First-principles data

compound	symmetry	case	functional	arsenic heat of solution [eV]	solution energy of As at the solubility limit [eV]	ΔV_rel(As) [Å^3]	heat of solution at saturation minus that from the element [eV]
chromium disilicide	#139	dilute limit of As doping	DFT (r2SCAN)	0.94	1.35	3.4	0.41
orthorhombic NiGe	Pnma	dilute As solute	DFT (r2SCAN)	-0.18	0.12	1.0	0.30
germanium monotelluride	#166	dilute limit of As doping	DFT (r2SCAN)	0.07	0.19	-18.7	0.12
CoNiSi2	#146	dilute limit of As doping	DFT (r2SCAN)	1.38	1.55	4.1	0.17
Ta2FeGe6	#71	dilute limit of As doping	DFT (r2SCAN)	-0.28	0.33	1.4	0.60
manganese monogermanide	#198	dilute limit of As doping	DFT (r2SCAN)	-0.13	0.48	2.1	0.61
Mo3CoGe8	#12	dilute limit of As doping	DFT (r2SCAN)	0.24	0.56	1.5	0.31